Computed values

When the scission of the Si-N bond of Si(NH2)2(OH)-NH2 (a Si3N4 model cluster) by H2F3⁻ in aqueous solution (3 extra explicit H2O, [etchant] = 1 M, associative alternative to the lowest pathway found) is calculated with ωB97M-V/C-PCM//B3LYP-D4 (remark: this method missed its lab check; ωB97M-V's Si-N barriers are far below those from measured etch rates), the Gibbs energy barrier at 25 °C (largest rise from the reactants or any minimum reached first) is 30.0 kJ/mol.

We ran optB88-vdW//rev-vdW-DF2 on CH3N(CH3)CH2CH2NCH2* → CH3N(CH3)CH2CH2NCH* + H* on the Al-terminated Ni2Al3(10-11) surface (remark: the same calculation in rev-vdW-DF2 missed its lab check) and found that its activation barrier from the adsorbed reactant is 0.71 eV and its energy of the transition state relative to the gas-phase reactant is -2.53 eV.

When the reaction Al(Me-amd)* → Al* + Me-amd* on Al-terminated NiAl(100) (Me-amd: N,N'-dimethylacetamidinate) is calculated with optB88-vdW//rev-vdW-DF2 (remark: this method puts whole depositions too far uphill), the reaction energy (each species adsorbed separately) is -0.45 eV.

We ran LAK with a full core hole on r²SCAN geometries on an O atom (neighbours Ga at 1.85 Å (which has 4 O), Ga at 1.96 Å (5 O), In at 2.13 Å (5 O)) in a-In-Ga-O (cation ratio In:Ga = 1:5) (quenched structure 2, no defects, broadening of 1 eV, energy axis shifted so the ZnO peak matches experiment) (remark: such values missed their lab check; a learned potential made the glass) and found that its onset of the O K-edge absorption (where the cross-section reaches 0.25 Mb) is 532.06 eV, its centroid of the O K-edge absorption (over 528 to 548 eV) is 538.86 eV, its peak energy of the O K-edge absorption (1st of 3 peaks) is 533.3 eV, its peak energy of the O K-edge absorption (2nd of 3 peaks) is 536.1 eV and its peak energy of the O K-edge absorption (3rd of 3 peaks) is 541.0 eV.

We ran PBEsol on Ar solute substituting for Nb at the edge dislocation with Burgers vector 1/2⟨111⟩ in cubic niobium [Im-3m, #229] (b = 1/2⟨111⟩, line direction ⟨112⟩, slip plane (110), defect spacing of 8.0 Å along the line) and found that its distance from Ar to its nearest atom (at the core) is 2.74 Å, its Löwdin charge of Ar (at the core) is 0.34 e, its distance of its best site from the core's centre is 1.9 Å and its excess Voronoi volume of its best site in the clean core is 12.2 %.

We ran RPBE on cubic indium antimonide [F-43m, #216] (pure shear stress on the (111) plane in the [11-2] direction) and found that its true shear stress (at 21% shear strain) is 2.16 GPa, its true shear stress (at 24.5% shear strain) is 2.32 GPa, its true shear stress (at 28% shear strain) is 2.42 GPa, its true shear stress (at 31.5% shear strain) is 2.46 GPa, its true shear stress (at 35% shear strain) is 2.43 GPa and its true shear stress (at 38.5% shear strain) is 2.35 GPa.

We ran HSE06 on a magnesium–vacancy defect pair (Mg_Hf–Vac_O) in ordered Hf0.5Zr0.5O2 [Pc, #7] (2Hf+1Zr-coordinated O site (mean 2.11 Å), net spin polarization 1 μB in the +1 charge state and 0 μB in the 0 charge state) (remark: one charge is never the lowest (negative U); the host also self-traps holes; from an extrapolated curve; such barriers missed their lab check, and real ones can be far lower) and found that its classical capture barrier from the configuration-coordinate curves (hole capture at charge 0) is 0.06 eV and its Marcus capture barrier (hole capture at charge 0) is 0.06 eV.

We ran PBE0-D3(BJ)/SMD//B3LYP-D4 with 12 explicit outer waters on the aqueous-phase association [Ge(OH)4] + C6H6O ⇌ [Ge(C6H5O)(OH)3(H2O)] (ligand, in any protonation state: phenolate) (remark: not checked against measurements, and ωB97M-V/SMD's mean absolute error on binding constants is 2.5 log units) and found that its log10 of the equilibrium constant at 25 °C is -4.9.

When the etch step (*Ge)SiH(OH)2 → *GeH + Si(OH)2(g) (Si(OH)2 leaving) on (111) surface of germanium with every outermost atom terminated by a single hydrogen atom (1.25 nm² surface cell) is calculated with RPBE//r²SCAN+rVV10 (remark: r2SCAN+rVV10 missed its lab check on barriers; the group first parts from its back bond), the activation barrier is 1.90 eV and the reverse barrier (from an intermediate) is 0.78 eV.

We ran HSE06 ΔSCF on r²SCAN+rVV10 geometries on a C atom (bonded to H, N and C; one of 2 alike) of intact adsorbed pyridine on Ta2O5 (amorphous, 4.7 surface OH per nm²) (surface coverage 0.79 nm⁻²) (remark: not checked against measurements; one small patch, and a learned potential made the glass; the surface is metastable, as it has a lower form) and found that its core-level C 1s binding-energy shift (relative to C bonded to H, N and C in gaseous pyridine) is -0.85 eV.

When the boron interstitial in hexagonal tantalum nitride [P-62m, #189] (another low-energy configuration, substitutional B on the N sublattice with the ejected N left off-lattice, B with 5 Ta and 1 N neighbors and 0.06 Å from the closest N site of the perfect crystal) is calculated with r²SCAN+rVV10 on rescaled r²SCAN geometries (remark: not checked against measurements), the relative energy (above r2SCAN's most stable site, which has B next to 1 N, host N displaced off the lattice sites; without zero-point energy) is 0.06 eV.

We ran G0W0@ωB97X-D3(BJ)//ωB97X-D3(BJ) on gaseous AlMe(iBu) (name: isobutyl(methyl)aluminium) (remark: not checked against measurements) and found that its binding energy of occupied level 1 (counted from the highest, with levels of like energy grouped) is 7.1 eV, its binding energy of occupied level 2 (counted from the highest, with levels of like energy grouped) is 9.4 eV, its binding energy of occupied level 3 (counted from the highest, with levels of like energy grouped) is 9.9 eV, its binding energy of occupied level 4 (counted from the highest, with levels of like energy grouped) is 11.6 eV, its binding energy of occupied level 5 (counted from the highest, with levels of like energy grouped) is 11.8 eV and its binding energy of occupied level 6 (counted from the highest, with levels of like energy grouped) is 12.0 eV.